[r²SCAN on r²SCAN+rVV10 geometries] clean (101)-oriented anatase-type TiO2 surface, surface Ti atom (bonded to 5 O, and to O of the adsorbate; 0.8 Å below the adsorbate-free surface's top heavy atom; one of 2 alike) beside intact adsorbed RuO4, adsorbate coverage of 0.86 per nm²: Bader charge of Ti (ground state) = 2.28 e, Bader charge of Ti (with the core hole, counting its charge) = 2.08 e
[r²SCAN on HSE06 geometries] hafnium zirconate (Pc), V_{O}-La_{Hf} complex, polar orthorhombic phase, Hf and Zr in alternate (001) planes, charge -2, spin 1/2, on the O site with 2 Hf and 1 Zr at a mean 2.11 Å, about C1 symmetry, nucleus: Zr with 7 O at 2.00 to 2.29 Å, with the most spin: net spin on the atom (in its Voronoi cell) = 0.227 electrons
[PBEsol ΔSCF on r²SCAN+rVV10 geometries] monoclinic HfO2(001) after amination, with bridge-bonded NH2 at 3.8 nm⁻² and bridge-bonded OH at 3.8 nm⁻², surface N atom (bonded to 2 H and Hf, and to N of the adsorbate; 1.1 Å above the adsorbate-free surface's top heavy atom) beside reacted NF3 (split into F2N (on N) and F (on Hf)), adsorbate coverage of 0.95 per nm² (remark: its lab check passed, but had no case like this; the surface is metastable, as it has a lower form; other products may be lower): core-level N 1s binding energy (from the vacuum level of the adsorbate-free surface, calibrated to one measured line) = 406.07 eV
[dielectric-dependent range-separated hybrid r²SCAN] two C-for-S substitutions on adjacent sites of one S plane in free-standing 2H-phase monolayer WS2 (remark: a charge is only barely stable; such values missed their lab check): transition level above valence band (+1/0) = 0.12 eV, transition level below conduction band (+1/0) = 2.81 eV, transition level relative to the vacuum level (+1/0) = -6.32 eV, transition level above valence band (-1/-2) = 2.79 eV, transition level below conduction band (-1/-2) = 0.13 eV, transition level relative to the vacuum level (-1/-2) = -3.64 eV
[optB86b-vdW on r²SCAN geometries] columbium carbide (Fm-3m), vacancy-assisted Zn migration, substituting for C, as a complex with a vacant C site (remark: not checked against measurements): solute-vacancy binding energy (positive if they attract) = -0.07 eV
[HSE06 on r²SCAN geometries] InGaZnO4 (R3m) with Sb on 25% of the Ga sites (3.1×10²¹ cm⁻³), crystal with Ga and Zn in separate layers, periodic array of neutral dopants, at the undoped r2SCAN lattice, site symmetry m, no spin-orbit coupling (remark: not checked against measurements): calculated mean energy of the Sb p level in the gap (above the valence band edge) = 0.58 eV, calculated bottom of the Sb p level in the gap (above the valence band edge) = 0.48 eV, calculated top of the Sb p level in the gap (above the valence band edge) = 0.65 eV, filling of the Sb p level in the gap = 100 %, share on Sb of the Sb p level in the gap = 31 %
[rev-vdW-DF2] reaction Ni(CH3CH(CH2)NCHCHNCH(CH3)CH3)(iPr-dad)* → Ni(iPr-dad)* + CH3CH(CH2)NCHCHNCH(CH3)CH3* on Al-terminated NiAl(100), iPr-dad: 1,4-diisopropyl-1,4-diazabutadiene (remark: the saddle has no imaginary mode on a rigid slab; DFT didn't follow the whole path): Ni-N distance in the transition state (breaking bond) = 3.06 Å, net Bader charge on the adsorbate in the transition state = -4.81 e, zero-point correction to the forward barrier = -0.02 eV
[r²SCAN+rVV10] a shorted capacitor of wurtzite Al0.67Sc0.33N (0001) between Pt(111) electrodes, 8 cation planes thick, ordered alloy with zigzag chains of the rarer cation, fcc Pt strained to fit the film, abrupt single-domain model, polarized from bottom to top, with one N vacancy in the outermost layer at the top interface, one per 55 Å², neutral cell, planes counted from the interface that the polarization points away from (remark: not checked against measurements): defect-induced band shift relative to the Fermi level in cation plane 1 = -0.11 eV, defect-induced band shift relative to the Fermi level in cation plane 2 = -0.23 eV, defect-induced band shift relative to the Fermi level in cation plane 3 = -0.37 eV, defect-induced band shift relative to the Fermi level in cation plane 4 = -0.50 eV, defect-induced band shift relative to the Fermi level in cation plane 5 = -0.59 eV, defect-induced band shift relative to the Fermi level in cation plane 6 = -0.67 eV
[r²SCAN+rVV10 on rescaled r²SCAN geometries] Ni2Al3 (P-3m1), interstitial I, most stable site, I taken from HI with release of H2 (remark: not checked against measurements; the lowest interstitial has a host atom off its site, which may take a high barrier to reach; in the undisturbed crystal it would dissolve less, bind to vacancies much more strongly and perhaps move faster): solution energy (without zero-point energy) = 4.20 eV, solution energy (with zero-point energy from r2SCAN) = 4.22 eV
[r²SCAN on HSE06 geometries] 4H-carborundum (P6_3mc), Be_{Si}-Al_{Si} complex, 4H polytype, charge -1, spin 1, on the hexagonal site of Si and the hexagonal site of Si, about C1 symmetry, nucleus: Si with 4 C at 1.84 to 1.90 Å, 1.87 Å from the atom with the most spin (remark: the ground state is unsure): net spin on the atom (in its Voronoi cell) = 0.004 electrons
[binary-encounter-Bethe (BEB) theory on G0W0 levels//ωB97X-D3(BJ)] gaseous IrCl(CO), name: carbonylchloroiridium (remark: not checked against measurements): total electron-impact ionization cross section at 70 eV = 12.8 Å², total electron-impact ionization cross section at 100 eV = 12.5 Å², total electron-impact ionization cross section at 200 eV = 10.1 Å², total electron-impact ionization cross section at 500 eV = 6.02 Å², total electron-impact ionization cross section at 1000 eV = 3.67 Å²
[r²SCAN+rVV10] amorphous SiO2 with 1.4 free OH per nm², reaction Si(CH3COO)3* + CH3COOH(g) → Si(CH3COO)4* + H* (on O) at a top Si atom (originally bonded to 4 O), 1.45 nm² cell (remark: not checked against measurements; a state may be metastable; another Si also takes a fifth neighbour, which the equation doesn't show; one patch of a glass that a learned potential made; the site is in a strained three-membered ring; the surface is metastable, as it has a lower form): reaction energy of the ligand's uptake = -0.67 eV
[r²SCAN on r²SCAN+rVV10 geometries] pristine GaN (10-10) facet, C atom (bonded to O and Co) of intact adsorbed CoCp(CO)2, adsorbate coverage of 1.01 per nm²: Bader charge of C (ground state) = 0.86 e
[DFT-HSE06] w-aluminium nitride, point defect Sr_{Al}, charge 0, spin 1/2, about Cs symmetry, nucleus: Sr with 5 N at 2.28 to 2.95 Å, part of the defect, 2.28 Å from the atom with the most spin (remark: the isotropic part lacks core polarization): isotropic ⁸⁷Sr hyperfine coupling a = -9.06 MHz, axial ⁸⁷Sr hyperfine coupling b (A∥ = a + 2b) = -15.5 MHz
[optB88-vdW//rev-vdW-DF2] CO2 on the Si-terminated (110) surface of Mo3Si precovered with 17.0 O/nm², slab cell with a surface area of 1.35 nm² (remark: the same calculation in rev-vdW-DF2 missed its lab check on clean surfaces; the surface itself rearranges; the layer rearranges into a lower form than its reference; an adsorbed state may be short-lived; the layer has a lower arrangement that the search missed; the search may have missed a lower arrangement of the layer; may include a further rebuilding of the surface): adsorption energy (negative if bound) = -0.39 eV
[DFT-r2SCAN] amorphous In-Ga-Zn oxide (In:Ga:Zn = 3:1:1), O atom (bonded to 2 In, 1 Ga and 1 Zn; 2.38 Å from the defect) at an O vacancy with one H 2.8 Å away (charge -1; as H on metal; the missing O was bonded to 3 In; the metals nearest to the vacant site are In at 1.6 Å, In at 1.8 Å, In at 2.3 Å, In at 3.2 Å and Ga at 3.6 Å) (remark: such values missed their lab check; a learned potential made the glass; it may ionize in a larger cell; metals trap two of the electrons, and in HSE06 such forms are almost never as stable as charge +1): quadrupole coupling C_Q of ¹⁷O = -2.54 MHz, field-gradient asymmetry η = 0.54
[DD-PBE0 on HSE06 geometries] bixbyite diindium trioxide (Ia-3), Ti_{In}-N_{O} complex, charge +3, spin 1/2, on the In site with 6 O at a mean 2.19 Å, about C1 symmetry, nucleus: O with 4 In at 2.09 to 2.30 Å, 3.24 Å from the atom with the most spin: isotropic ¹⁷O hyperfine coupling a = -2.41 MHz, axial ¹⁷O hyperfine coupling b (A∥ = a + 2b) = -2.04 MHz, quadrupole coupling eQVzz/h of ¹⁷O = -1.88 MHz, net spin on the atom (in its Voronoi cell) = 0.011 electrons
[HSE06 on r²SCAN geometries] amorphous Ga-Zn mixed oxide with a molar Ga-to-Zn ratio of 1:5, O atom (bonded to 4 Zn at 1.85 to 2.07 Å), sample 6, generated by quenching, no defect introduced (remark: such values missed their lab check; a learned potential made the glass): quadrupole coupling C_Q of ¹⁷O = 2.46 MHz
[HSE06 on r²SCAN geometries] amorphous Ga-Zn mixed oxide with a molar Ga-to-Zn ratio of 2:1, Ga atom (bonded to 5 O at 1.91 to 1.97 Å), sample 5, generated by quenching, no defect introduced (remark: such values missed their lab check; a learned potential made the glass): quadrupole coupling C_Q of ⁷¹Ga = 14.0 MHz
[HSE06 on r²SCAN+rVV10 geometries] zinc blende Al0.75Sc0.25N with P on 2.08% of the anion sites, stress-free, one quasi-random Al36Sc12PN47 cell (remark: not checked against measurements): energy relative to the wurtzite phase = 103.1 meV per formula unit
[ωB97M-V//ωB97X-D3(BJ)] the gas-phase dissociation Ru(CO)(tBu-dad)⁺ (rearranged) → Ru(tBu-dad) + CO⁺, tBu-dad: 1,4-di-tert-butyl-1,4-diazabutadiene (remark: not checked against measurements; a ground state's spin is unsure): dissociation energy at 0 K = 10.55 eV
[r²SCAN ΔSCF] amorphous In-Ga-Zn-O (In:Ga:Zn = 2:1:2), In atom (with a share of the trapped electrons; neighbours O at 2.10, 2.24, 2.28 and 2.46 Å; nearest metal Ga at 2.62 Å; 2.2 Å from the defect) at an O vacancy holding one H (charge -1; as H on metal; the missing O was bonded to 3 In and 1 Ga; nearest metals Ga at 1.8 Å, In at 2.2 Å, In at 2.4 Å, In at 2.5 Å and Ga at 3.4 Å) (remark: not checked against measurements; a learned potential made the glass; it may ionize in a larger cell; metals trap two of the electrons, and in HSE06 such forms are almost never as stable as charge +1; without the cell's charged background, about 0.2 eV higher per unit of positive charge): core-level In 3d binding-energy shift (relative to its element's mean in the defect-free film) = -0.40 eV
[r²SCAN+rVV10 on rescaled rev-vdW-DF2 geometries] substitutional H at the Al site 4.2 Å below the Al/Ru-terminated RuAl(110) surface, H at the side of the vacancy, vacancy formation included (remark: the same calculation in rev-vdW-DF2 missed its lab check on pure metals; the slab may have a lower magnetic state): substitution energy (H taken from gaseous ½ H2, Al returned to solid Al) = 4.17 eV
[RPBE on r²SCAN geometries] added B atom in a-Ru80P20, relaxation started from the biggest holes in the network, averaged over sites (remark: not checked against measurements; a learned potential made the glass): solution energy (against bulk B) = -0.47 eV
[harmonic transition-state theory on RPBE//rev-vdW-DF2] reaction Cu(hfac)2* → Cu(CF3C(O)CC(CF3)O)(hfac)* + H* on Al/Cu-terminated θ-CuAl2(101), hfac: hexafluoroacetylacetonate (remark: the surface itself rearranges; the barrier may be far too high, as the path may not begin at the reactant's lowest pose; it probably has a faster way to split): log10 of the backward rate constant in s⁻¹ (300 °C, per site at unit coverages) = 3.7, log10 of the reaction probability per collision from the gas (300 °C) = -4.5
[r²SCAN+rVV10] Si(001)-(2×1) with no spectator adsorbates around the reaction site, reaction GeH3* → GeH2* + H* (decomposition of an adsorbed fragment; the group's H moves to a surface Si atom that is three or more bonds from its site) at the two atoms of one dimer (Si-GeH3 and Ge-H), in-plane supercell area 2.36 nm² (remark: a bare dimer is flat rather than buckled in some state; a structure isn't fully relaxed): zero-point correction to the activation barrier = -0.11 eV
[DFT-r2SCAN] amorphous In-Ga-Zn-O (In:Ga:Zn = 1:3:6), O atom (bonded to 1 Ga and 3 Zn; 3.50 Å from the defect) at interstitial H (charge +1; as a hydroxyl; nearest metals Zn at 2.5 Å, Ga at 2.7 Å, In at 2.8 Å, Zn at 3.0 Å and Zn at 3.1 Å) (remark: such values missed their lab check; a learned potential made the glass): quadrupole coupling C_Q of ¹⁷O = -2.00 MHz, field-gradient asymmetry η = 0.10
[transition-state theory on RPBE with PBEsol's prefactor] isolated W adatom on Mo(110) whose top layer contains Mn at a fraction of 1/4 (remark: not checked against measurements; the added element's arrangement is assumed): rate per path of hopping in the easiest direction (25 °C) = 0.0017 s⁻¹, rate per path of hopping in the easiest direction (100 °C) = 1.8 s⁻¹, rate per path of hopping in the easiest direction (250 °C) = 5100 s⁻¹, rate per path of hopping in the easiest direction (400 °C) = 420000 s⁻¹
[r²SCAN+rVV10//rev-vdW-DF2] surface reaction SiCl2F_ads → SiClF_ads + Cl_ads on Ti5Si3(0001), Si/Ti termination (remark: not checked against measurements; run without spin, with rev-vdW-DF2's change with spin added; the program warned about an electronic state): reaction energy (each species adsorbed separately) = -1.38 eV
[B3LYP-D4/C-PCM] the third transition state in the aqueous oxidation of the Si-H bond of SiH(NH2)2-H (a cluster model of hydrogen-rich nitride or polysilazane) by HO2⁻, 3 further explicit waters, etchant at 1 mol/L, multistep oxidation; at this point: Si-O forms and 2 H transfers: Si-H distance (bond to the leaving group) = 1.497 Å, magnitude of the imaginary frequency = 84 cm-1, Si-O distance (forming bond) = 2.672 Å, angle between the forming bond and the bond to the leaving group = 75 degrees
[DFT-HSE06] O vacancy in the vicinity of the a-Al2O3/a-ZrO2 interface, a-Al2O3 side of interface 1, d = 0.1 Å (remark: one site in one model; the glass itself may hold the carrier; the defect moves or rebonds away from this site; this method missed its lab check): transition level above valence band of amorphous ZrO2 (+1/-1) = 4.91 eV
[r²SCAN+rVV10] (110) surface of germanium with every outermost atom terminated by a single fluorine atom, etch step (*Ge)(*GeF)2GeF + HCl(g) → (*Ge)(*GeF)GeClF + *GeHF (HCl breaking the Ge-Ge chain bond), A_cell = 1.36 nm² (remark: not checked against measurements; other bonds change too): reaction energy (from the separated reactants to the product, at the best site found) = 0.22 eV